DFT results

When silicon at the gallium position (Si(Ga)) (5-fold site) in La2Cu4Ga3Sn (C222) (1 in 9) is calculated with HISS, the average DOS within approximately ±0.4 eV of the Fermi level is 0.384 states/eV per atom. When a substitutional bismuth impurity at the aluminum site (site 4 of 7) in Al₄Mo (Cm) (on 1 of 24 sublattice sites) is calculated with MACE-MPA-0 (machine-learned potential), the substitution energy E_sub is 1.64 eV. When PbClI(100) (P4/nmm) (7.1 Å film) is calculated with DFT (r2SCAN), the electron affinity is 3.96 eV. When Co5Ga4Al(110) (P4/mmm) (4.0 Å film) is calculated with HSEsol, the average DOS within approximately ±0.2 eV of the Fermi level is 0.243 states/eV per atom, the spin polarization near the Fermi level is 14.81 % and the largest on-site spin moment is 1.746 Bohr magnetons. We ran SevenNet-0 (machine-learned potential) on the neutral titanium vacancy (V(Ti)) in Sr4TaTi3O12 (Im-3m) (40-atom cell, from the pure elements) and found that its energy of formation is 9.41 eV. When Ag4Cu(001) (Cmcm) (4.0 Å film) is calculated with DFT (r2SCAN), the vacuum work function is 4.42 eV. When BaMgAu (P-62m) is calculated with DFT-PBEsol, the B0 is 38 GPa. We ran DFT-PBEsol on YSc2InC (P4/mmm) and found that its average volume per atom is 19.9 Å^3/atom. We ran DFT (r2SCAN) on AuAg4(110) (I4/m) (9.1 Å film) and found that its average DOS within approximately ±0.2 eV of the Fermi level is 0.299 states/eV per atom. When a (0001) slab of Te (tellurium) (P3_121) (4.0 Å film) is calculated with PBEsol+D3(BJ) (remark: doubtful), the vacuum work function is 4.28 eV. In experiments on Te (P3121), the work function is 4.7 eV (contact potential). When vanadium at the hafnium position in HfSiO4 (hafnium silicate) (I4_1/amd) (12.5% V) is calculated with r2SCAN+D3(BJ)-ATM, the net spin magnetic moment per cell is 1 Bohr magnetons and the largest on-site spin moment is 0.962 Bohr magnetons. We ran hybrid DFT (HSE06) on SrLaAu3(001) (Cmcm) (6.9 Å film) and found that its vacuum work function is 3.11 eV. We ran hybrid DFT (HSE06) on Y3PdAl3Si2(10-10) (P-62m) (11.8 Å film) and found that its vacuum work function is 2.88 eV. When GaAl3N3P (Amm2) is calculated with hybrid DFT (HSE06), the theoretical largest gap near EF is 0.335 eV and the theoretical HOMO-LUMO gap is 0.335 eV. When S substituting for Se (next to 4 Cr) in MgCr5Se8 (I-4m2) (1 in 16) is calculated with DFT (r2SCAN), the average DOS within approximately ±0.4 eV of the Fermi level is 0.197 states/eV per atom, the spin polarization near the Fermi level is 99.92 %, the net spin magnetic moment per cell is 32 Bohr magnetons and the largest on-site spin moment is 3.733 Bohr magnetons. We ran r2SCAN+D3(BJ)-ATM on a neutral zinc-on-cadmium antisite (Zn(Cd)) (6-fold site) in Cd3ZnSn2O8 (Imm2) (28-atom cell, from the pure elements) and found that its energy of formation is -0.73 eV.